Calculated properties

At the optB88-vdW//r2SCAN+rVV10 level, the reaction AlMe3 → AlMe2* + Me* (AlMe3 = trimethylaluminium) on clean (111) facet of Cu (supercell area of 0.88 nm²) (remark: r2SCAN+rVV10 missed its lab check on barriers; a lower path may exist) shows an activation barrier (from the adsorbed state) of 0.21 eV and a transition-state energy (relative to the separated reactants) of -0.55 eV. According to HSE06-D3(BJ)//r2SCAN+rVV10, the ligand transfer F* + AlCl(CH3)2 → Cl* + AlF(CH3)2, which hands Cl to a top Hf atom (originally bonded to 6 F) on a-HfF4 (cell area 1.39 nm²) (remark: r2SCAN+rVV10 missed its lab check on barriers; a barrierless path may exist; a ligand has nearly transferred in the adsorbed state; a lower path may exist; much of the barrier may be the way back from a partly reacted state; one site of one small amorphous model) has an activation barrier (from the adsorbed state) of 0.99 eV and an overall barrier (largest rise from any state to a later one, desorption included) of 1.76 eV.